r2SCAN+rVV10 predicts that K4Pu3ZrS8 [R-3m] has a states at the Fermi level per eV per atom of its element (Pu 6d) of 0.30, a states at the Fermi level per eV per atom of its element (Pu 5f) of 1.94, a states at the Fermi level per eV per atom of its element (Zr 4d) of 0.97 and a states at the Fermi level per eV per atom of its element (S 3p) of 0.046.
DFT-r2SCAN gives VFeAl12 [Amm2] a volume of 15.4 Å³/atom.
DFT-r2SCAN gives TaSBr [F-43m] a mean electron effective mass of 2.60 m_e.
DFT-r2SCAN gives PbTiWO6 [P-31c] an energy above hull of 32 meV/atom, a cohesive energy of 6.08 eV/atom, a density of 7.17 g/cm³ and a formation energy with spin-orbit coupling of -2.420 eV/atom.
DFT-HSE06 predicts that BiFeO(AsO4) [P-1] has a sizes of the largest moments within atomic spheres (Fe) of 3.44 μB.
r2SCAN+rVV10 gives Zn4(C2O4)(PO4)2·2H2O [P2_1/c] a mean Bader basin volume (Zn) of 9.3 Å³, a mean Bader basin volume (H) of 1.6 Å³, a mean Bader basin volume (C) of 4.2 Å³, a mean Bader basin volume (P) of 2.8 Å³ and a mean Bader basin volume (O) of 14.3 Å³.
r2SCAN+rVV10 predicts that BaThSb2 [R-3m] has a mean electron effective mass of 0.25 m_e.
DFT-r2SCAN predicts that BaAuZnSn2 [I-4m2] has a resistivity times mean free path along worst axis of 21.1 ×10⁻¹⁶ Ω m².
r2SCAN+U predicts that CrPaOsO6 [P-31c] has a calculated band gap of 0.09 eV.
r2SCAN+U predicts that CuMg30ZnO32 [Pmmm] has a nearest neighbours (Cu–O) of 2.03 Å, a nearest neighbours (Mg–O) of 2.05 Å and a nearest neighbours (Zn–O) of 2.10 Å.
r2SCAN+U+rVV10 predicts that Rb3NaCo2Br8 [P-3m1] has a calculated least direct gap of 3.18 eV.
DFT-r2SCAN gives BaWO2F4 [P2/c] a mean electron effective mass of 28.00 m_e.
DFT-r2SCAN gives Y2AgGa [Amm2] a nearest neighbours (Ag–Ga) of 2.85 Å, a nearest neighbours (Y–Ga) of 3.05 Å and a nearest neighbours (Y–Ag) of 3.07 Å.
DFT-r2SCAN predicts that Mn3Ru3ZnP4 [P-6m2] has a log moment slope with log volume of 1.08 and a hydrostatic bulk modulus of 164 GPa.
DFT-r2SCAN gives CaNi4In [F-43m] a colour CIELAB (L*) of 83, a colour CIELAB (a*) of 1, a colour CIELAB (b*) of 17 and a colour CIELAB (C*) of 17.
DFT-r2SCAN gives SrPb [Cmcm] a states at Fermi level with spin-orbit coupling of 0.36 per eV per atom.